Formula; Space group; Functional; Energy of formation [eV/atom]
ReAlSn intermetallic; I4mm; PBEsol; -0.05
magnesium molybdenum aluminum carbide MgMo4AlC2; P-6m2; HSE06; -0.09
TiNbPd2 intermetallic; P4/mmm; HSE06; -0.42
ReAlPb; P4/nmm; PBEsol; 0.25
Sr2Cu2Al; Immm; HSE06; -0.15
TiCoAl5 intermetallic; P4/mmm; r²SCAN; -0.44
InAsS4; I-4; PET-OMat-S (machine-learned potential); -0.21
LuVO4; P2/c; LDA; -3.30